First-principles data

PtCoO2 delafossite, uniaxial strain ∥ [11-20]: -4.5%
functional: PET-OMat-S (machine-learned potential)
V/N: 10.2 A^3/atom

HfWTi3C5 in R3m
functional: PBE
cell parameter a: 3.114 Å
cell parameter along the c axis: 38.20 Å
calculated density: 8.789 g/cm3
mean nearest-neighbor separation: 2.190 Å
shortest C–neighbor distance in the first coordination shell: 2.178 Å
maximum first-shell bond length around carbon: 2.291 Å

Cu2GaAlO4 in P-3m1
functional: vdW-DF-C09
remark: doubtful: it includes the strain energy of another functional's geometry
ΔEf: -1.84 eV per atom

Hf4WC5 in R-3m, uniaxial strain ∥ [0001]: +1.6%
functional: PBEsol
V/N: 11.8 A^3/atom

Pb3SnSeTe3 in P4/mmm, +1% uniaxial strain along [110], other dimensions held
functional: PBEsol
mean nearest-neighbor separation: 3.102 Å
shortest Te–neighbor distance in the first coordination shell: 3.119 Å
maximum first-shell bond length around tellurium: 3.266 Å

K2NbBiO6 in R3
functional: MACE-MPA-0 (machine-learned potential)
bulk modulus B: 58 GPa

GaAl2Sb3 in Cc
functional: PET-OMAD-S (machine-learned potential)
ΔEf: -0.12 eV per atom

orthorhombic silicon(IV) selenide
functional: HSE06
calculated minimum direct band gap: 2.696 eV